First-principles data

Within Boltzmann equation in r²SCAN+U, B2 Fe1 O6 Sc1 (R-3, #148) (temperature: 300, grain: 20) (remark: without scattering by spins) is found to have a mean lattice thermal conductivity at 300 K by the Boltzmann equation in r2SCAN+U of 15.53 W/(m K), a lattice thermal conductivity in its worst direction at 300 K by the Boltzmann equation in r2SCAN+U of 13.85 W/(m K), a ratio of the best direction's lattice thermal conductivity to the worst's at 300 K by the Boltzmann equation in r2SCAN+U of 1.18 and a mean lattice thermal conductivity in r2SCAN+U at 300 K in grains of 20 nm of 6.4 W/(m K).
Ca1 Cu3 O4 (Pm-3n, #223) (temperature: 300, grain: 50) was studied in Boltzmann equation in r²SCAN+U (remark: without scattering by spins), where its mean lattice thermal conductivity at 300 K by the Boltzmann equation in r2SCAN+U equals 17.35 W/(m K), its lattice thermal conductivity in its worst direction at 300 K by the Boltzmann equation in r2SCAN+U equals 17.35 W/(m K), its ratio of the best direction's lattice thermal conductivity to the worst's at 300 K by the Boltzmann equation in r2SCAN+U equals 1.00 and its mean lattice thermal conductivity in r2SCAN+U at 300 K in grains of 50 nm equals 8.8 W/(m K).
Within Boltzmann equation in r²SCAN+U, F1 Mo1 O2 (I4/m, #87) (temperature: 300) (remark: without scattering by spins) is found to have a mean lattice thermal conductivity at 300 K by the Boltzmann equation in r2SCAN+U of 3.70 W/(m K), a lattice thermal conductivity in r2SCAN+U at 300 K in the worst direction of 2.62 W/(m K) and a ratio of the lattice thermal conductivity in r2SCAN+U at 300 K in the best direction to that in the worst of 2.2.
F1 Na2 O2 V1 (C2/m, #12) (temperature: 300) was studied in Boltzmann equation in r²SCAN+U (remark: without scattering by spins), where its mean lattice thermal conductivity at 300 K by the Boltzmann equation in r2SCAN+U equals 8.69 W/(m K), its lattice thermal conductivity in r2SCAN+U at 300 K in the worst direction equals 5.58 W/(m K) and its ratio of the lattice thermal conductivity in r2SCAN+U at 300 K in the best direction to that in the worst equals 1.8.
Within Boltzmann equation in r²SCAN+U, O11 Ti4 V2 (P-1, #2) (temperature: 300) (remark: without scattering by spins) is found to have a mean lattice thermal conductivity at 300 K by the Boltzmann equation in r2SCAN+U of 4.34 W/(m K), a lattice thermal conductivity in its worst direction at 300 K by the Boltzmann equation in r2SCAN+U of 3.79 W/(m K) and a ratio of the best direction's lattice thermal conductivity to the worst's at 300 K by the Boltzmann equation in r2SCAN+U of 1.34.
Ca2 Co11 O22 (P-1, #2) (temperature: 300) was studied in Boltzmann equation in r²SCAN+U (remark: without scattering by spins), where its mean lattice thermal conductivity at 300 K by the Boltzmann equation in r2SCAN+U equals 23.81 W/(m K), its lattice thermal conductivity in r2SCAN+U at 300 K in the worst direction equals 1.93 W/(m K) and its ratio of the lattice thermal conductivity in r2SCAN+U at 300 K in the best direction to that in the worst equals 19.3.
sodium cuprate(III) (Cmcm, #63) (temperature: 300) was studied in Boltzmann equation in r²SCAN+U, where its mean lattice thermal conductivity at 300 K by the Boltzmann equation in r2SCAN+U equals 15.03 W/(m K), its lattice thermal conductivity in r2SCAN+U at 300 K in the worst direction equals 4.88 W/(m K), its ratio of the lattice thermal conductivity in r2SCAN+U at 300 K in the best direction to that in the worst equals 6.9, its mean width of the phonons, as a share of their frequency, in r2SCAN+U at 300 K equals 2.0 % and its share of the lattice thermal conductivity that is tunnelling between modes at 300 K by the Boltzmann equation in r2SCAN+U equals 2.00 %.
Ni3 O8 Rb2 Sb1 (P-1, #2) (temperature: 300) was studied in Boltzmann equation in r²SCAN+U (remark: without scattering by spins), where its mean lattice thermal conductivity at 300 K by the Boltzmann equation in r2SCAN+U equals 4.21 W/(m K), its lattice thermal conductivity in its worst direction at 300 K by the Boltzmann equation in r2SCAN+U equals 2.42 W/(m K) and its ratio of the best direction's lattice thermal conductivity to the worst's at 300 K by the Boltzmann equation in r2SCAN+U equals 2.20.
KCuO2 (Cmcm) (temperature: 300) was studied in Boltzmann equation in r²SCAN+U, where its mean lattice thermal conductivity at 300 K by the Boltzmann equation in r2SCAN+U equals 6.27 W/(m K), its lattice thermal conductivity in r2SCAN+U at 300 K in the worst direction equals 2.07 W/(m K), its ratio of the lattice thermal conductivity in r2SCAN+U at 300 K in the best direction to that in the worst equals 6.4, its mean width of the phonons, as a share of their frequency, in r2SCAN+U at 300 K equals 2.5 % and its share of the lattice thermal conductivity that is tunnelling between modes at 300 K by the Boltzmann equation in r2SCAN+U equals 4.08 %.
Be2 Cu1 F1 O2 (R-3m, #166) (temperature: 300, grain: 20) was studied in Boltzmann equation in r²SCAN+U, where its mean lattice thermal conductivity at 300 K by the Boltzmann equation in r2SCAN+U equals 78.82 W/(m K), its lattice thermal conductivity in its worst direction at 300 K by the Boltzmann equation in r2SCAN+U equals 60.40 W/(m K), its ratio of the best direction's lattice thermal conductivity to the worst's at 300 K by the Boltzmann equation in r2SCAN+U equals 1.46, its mean width of the phonons, as a share of their frequency, at 300 K by the Boltzmann equation in r2SCAN+U equals 0.52 %, its share of the lattice thermal conductivity that is tunnelling between modes at 300 K by the Boltzmann equation in r2SCAN+U equals 0.52 % and its mean lattice thermal conductivity in r2SCAN+U at 300 K in grains of 20 nm equals 23.3 W/(m K).
Within Boltzmann equation in r²SCAN+U, Cs1 Cu3 O2 (P-3m1, #164) (temperature: 300) is found to have a mean lattice thermal conductivity at 300 K by the Boltzmann equation in r2SCAN+U of 1.21 W/(m K), a lattice thermal conductivity in its worst direction at 300 K by the Boltzmann equation in r2SCAN+U of 0.48 W/(m K), a ratio of the best direction's lattice thermal conductivity to the worst's at 300 K by the Boltzmann equation in r2SCAN+U of 3.27, a mean width of the phonons, as a share of their frequency, at 300 K by the Boltzmann equation in r2SCAN+U of 4.14 % and a share of the lattice thermal conductivity that is tunnelling between modes at 300 K by the Boltzmann equation in r2SCAN+U of 13.10 %.